Simulation summary

formula  symmetry  case  functional  work function φ [eV]
Tm2Hg  Pnma  (011) surface  r2SCAN+rVV10  3.58
PaRhAl5  P4/mmm  (102) surface  r2SCAN meta-GGA  4.04
Zr4WN4  I4/m, No. 87  (001)-oriented surface  r2SCAN meta-GGA  2.92
Fe2Be  I4/mcm  (332) surface  r2SCAN meta-GGA  4.44
RbTl2Sn2  I4/mmm, No. 139  (105)-oriented surface  r2SCAN+rVV10  3.53
ThCr2Si2C  P4/mmm, No. 123  (001)-oriented surface  r2SCAN meta-GGA  2.88
Y8TiN6  R-3, No. 148  (0001)-oriented surface  r2SCAN meta-GGA  3.89
Sc4SiS2  Cmcm, No. 63  (130)-oriented surface  r2SCAN meta-GGA  3.43